DFT results

We ran DFT-PBEsol on the (001) surface of alpha-ZrSi in Pnma (7.9 Å film) and found that its average nearest-neighbour interatomic distance is 2.552 angstrom, its film thickness t from the outermost nuclear positions is 6.773 angstrom and its smallest interatomic separation is 2.412 angstrom.
When a P_C center in Ag2Mg2CO in R3m, No. 160 (-0.8% biaxial strain in the (0001) plane (indexed on the ordered cell), 1 in 4) is calculated with DFT-PBEsol, the density of states N(E) averaged over approximately E_F ± 0.4 eV is 0.251 states/eV per atom.
We ran DFT-PBEsol on a neutral Vac_Zn center in Mg3ZnO4 in Pm-3m, No. 221 (calculated in a cell of 32 atoms) (remark: doubtful: the moment doesn't fit the electron count, so bands are partly filled on this k-mesh) and found that its total magnetic moment per cell is 1.71 μB and its max. atomic spin moment m_s is 0.118 μB.
When TaMoSe4 in Cm, No. 8 is calculated with DFT-PBEsol, the D(E_F) is 0.536 states/eV per atom.
We ran PBE+D3(BJ) on Se2S in C2, No. 5 and found that its calculated band gap is 1.0 eV.
We ran DFT-PBE on the Zn3SSe2(11-20) surface in P3m1, No. 156 (thickness t = 6.0 Å) and found that its surface energy is 0.4 J/m2.
We ran GFN1-xTB (tight binding) on a neutral Vac_Ge center in GeSi7 in R3, No. 146 (calculated in a cell of 32 atoms) and found that its density of states N(E) averaged over approximately E_F ± 0.4 eV is 0.292 states/eV per atom.
When a Zn_In center (next to 3 As and 1 Sb) in In2AsSb in P3m1, No. 156 (Zn doping level: 12.5%) is calculated with DFT-PBEsol, the lattice constant a is 4.355 angstrom, the unit-cell edge length c is 7.361 angstrom, the average bond length at the dopant site (4 nearest neighbors) is 2.543 angstrom and the volumetric strain based on volume per atom is -3.747 %.
We ran DFT-PBEsol on the NaBi3(0001) surface in P6_3/mmc, No. 194 (thickness t = 11.2 Å) and found that its work function Φ is 3.7 eV.
Experiment gives CsH (Fm-3m) a band gap of 4.4 eV (at zero pressure). When the CsCl-type CsH(110) surface (thickness t = 5.4 Å) is calculated with DFT-HSE06, the calculated band gap is 2.7 eV.
When Hf3As2S3 in P-62m is calculated with DFT-PBEsol, the atomic volume is 20 A^3/atom.
When a neutral C_i center in YSc3B8 in P6/mmm, No. 191 (calculated in a cell of 24 atoms) is calculated with rev-vdW-DF2, the density of states N(E) averaged over approximately E_F ± 0.4 eV is 0.291 states/eV per atom.
We ran PET-OMat-S (machine-learned potential) on a Pt_Au center in β-Ti3Au in Pm-3n, No. 223 (1 out of 8) and found that its energy of substitution is -1.1 eV.
We ran DFT-PBE on the Si2GeSn(11-20) surface in R3m, No. 160 (H-passivated thin film, t = 8.2 Å) and found that its calculated band gap is 1.1 eV.
When the WMoN2(11-20) surface in P3m1, No. 156 (thickness t = 5.8 Å) is calculated with r2SCAN+rVV10, the E_vac − E_VBM is 4.2 eV.
When the Li4AlTaO6(010) surface in Amm2, No. 38 (thickness t = 10.3 Å) is calculated with DFT-PBEsol, the average nearest-neighbour interatomic distance is 1.857 angstrom, the film thickness t from the outermost nuclear positions is 9.097 angstrom and the smallest interatomic separation is 1.728 angstrom.